With r2SCAN+rVV10, we obtain for Y<sub>2</sub>Bi<sub>4</sub>S<sub>9</sub> (space group P-3c1) a mean Bader charge (Y) of 2.04 e, a mean Bader charge (Bi) of 1.44 e and a mean Bader charge (S) of -1.09 e. With r2SCAN, we obtain for K<sub>3</sub>Sr<sub>2</sub>IrO<sub>6</sub> (space group C2/m) a mean Bader charge (K) of 0.81 e, a mean Bader charge (Sr) of 1.56 e, a mean Bader charge (Ir) of 1.92 e and a mean Bader charge (O) of -1.25 e. Calculations on Nb<sub>2</sub>MoRu<sub>5</sub>B<sub>2</sub> (space group P4/mbm) with r2SCAN yield a mean Bader charge (Nb) of 1.33 e, a mean Bader charge (Mo) of 0.65 e, a mean Bader charge (Ru) of -0.56 e and a mean Bader charge (B) of -0.26 e. With r2SCAN, we obtain for CrPd<sub>6</sub>Au (space group P4/mmm) a mean Bader charge (Cr) of 1.06 e, a mean Bader charge (Pd) of -0.15 e and a mean Bader charge (Au) of -0.18 e. With r2SCAN, we obtain for Sc<sub>4</sub>NSe<sub>2</sub>S (space group P2/m) a mean Bader charge (Sc) of 1.63 e, a mean Bader charge (N) of -2.08 e, a mean Bader charge (Se) of -1.41 e and a mean Bader charge (S) of -1.65 e. Calculations on La11Ag9Au4 (space group Cmmm) with r2SCAN yield a mean Bader charge (La) of 1.37 e, a mean Bader charge (Ag) of -1.06 e and a mean Bader charge (Au) of -1.37 e. Calculations on Ag<sub>5</sub>Au<sub>2</sub>Sn (space group Pbam) with r2SCAN yield a mean Bader charge (Ag) of 0.08 e, a mean Bader charge (Au) of -0.47 e and a mean Bader charge (Sn) of 0.54 e. Calculations on Y<sub>8</sub>CP<sub>3</sub>Se<sub>4</sub> (space group R-3m) with r2SCAN yield a mean Bader charge (Y) of 1.80 e, a mean Bader charge (C) of -2.37 e, a mean Bader charge (P) of -2.03 e and a mean Bader charge (Se) of -1.49 e. Calculations on CuPd3O6 (space group P1) with r2SCAN+U yield a mean Bader charge (Cu) of 1.21 e, a mean Bader charge (Pd) of 1.33 e and a mean Bader charge (O) of -0.87 e. Calculations on Sc8C3OSe3 (space group R-3m) with r2SCAN yield a mean Bader charge (Sc) of 1.62 e, a mean Bader charge (C) of -2.38 e, a mean Bader charge (O) of -1.51 e and a mean Bader charge (Se) of -1.44 e. With r2SCAN+rVV10, we obtain for C<sub>8</sub>H<sub>6</sub>O<sub>4</sub> (space group P2<sub>1</sub>/c) a mean Bader charge (C) of 0.49 e, a mean Bader charge (H) of 0.10 e and a mean Bader charge (O) of -1.12 e. Calculations on ScNb<sub>4</sub>Mn<sub>5</sub> (space group P4/mmm) with r2SCAN yield a mean Bader charge (Sc) of 1.23 e, a mean Bader charge (Nb) of 0.62 e and a mean Bader charge (Mn) of -0.74 e.